Calculated properties

According to r²SCAN + spin-orbit coupling, electrons in BaGeOF4 (Pbcm) has a Seebeck coefficient at 600 K and a carrier concentration of 1e+18 cm⁻³ of -514 μV/K, a Seebeck coefficient at 600 K and a carrier concentration of 1e+19 cm⁻³ of -318 μV/K and a Seebeck coefficient at 600 K and a carrier concentration of 1e+20 cm⁻³ of -140 μV/K.